DFT results

Calculations on the Na2PdP (110) surface (space group Cmcm) with r2SCAN+rVV10 yield a surface energy per unit area of 0.55 J/m².

With r2SCAN meta-GGA, we obtain for the (10-2) surface of Sc6AsS3 (space group P21/m) a surface energy per unit area of 1.08 J/m².